When a (001)-oriented CuInTeS surface (I212121, orthorhombic) is calculated with r2SCAN+rVV10, the surface energy σ is 0.6 J/m². We ran r²SCAN on a (151)-oriented Ta5B6 surface (Cmmm, orthorhombic) and found that its surface energy σ is 3.2 J/m².